Calculated properties

formula  system  functional  remark  result
hydroxylated HfO2(001) of the monoclinic phase, with 7.6 bridging OH groups per nm²  reaction O-H* + SiH(NMe2)3 → O-SiH(NMe2)2* + HNMe2 (first ligand exchange), slab area 1.06 nm² per cell  r2SCAN+rVV10  -  ZPVE correction to ΔE‡ referenced to the adsorbed reactants -0.02 eV; ZPE contribution to the barrier height measured from the separated reactants 0.02 eV; ΔE_ZPE for reactant adsorption before reaction 0.04 eV; ZPE correction to the reaction energy from separated reactants to separated products 0.03 eV
(111)-oriented germanium in which every top surface atom carries one H atom  etch step (*Ge)GeH2F + HF(g) + H2O(g) → *GeH + GeH2F2(g) + H2O(g) (HF breaking the last Ge-Ge back bond, with H2O as the proton's relay), supercell cross-section 1.25 nm²  r2SCAN+rVV10  the saddle covers only part of the step  barrier ZPE correction (referenced to the adsorbed initial state) 0.02 eV; zero-point vibrational energy (ZPVE) contribution to the transition state energy relative to isolated reactants 0.17 eV
α-cristobalite SiO2(101) with a single-silanol density of 4.9 nm⁻²  reaction Mg-O-H* + Sn(NMe2)4 → Mg-O-Sn(NMe2)3* + HNMe2 (next cycle's ligand exchange; following O-H* + MgCp2 → O-Mg(C5H5)* + CpH and then O-Mg(C5H5)* + H2O → O-Mg(OH)* + CpH; the grafted Mg is bonded to two O and one OH of the surface), slab area 1.63 nm² per cell  r2SCAN+rVV10  the reference surface relaxed to a lower form; the starting fragment isn't quite the equation's  ZPVE correction to ΔE‡ referenced to the adsorbed reactants 0.05 eV; ZPE contribution to the barrier height measured from the separated reactants 0.08 eV; ZPE correction to the reaction energy from separated reactants to separated products -0.01 eV
slab of Si(111) in which every first-layer atom is bonded to one OH  etch step (*Si)3Si(OH) + HCl(g) → (*Si)3SiCl + H2O(g) (HCl replacing OH), supercell cross-section 1.15 nm²  r2SCAN+rVV10  the saddle covers only a later part of the step  barrier ZPE correction (referenced to the adsorbed initial state) 0.06 eV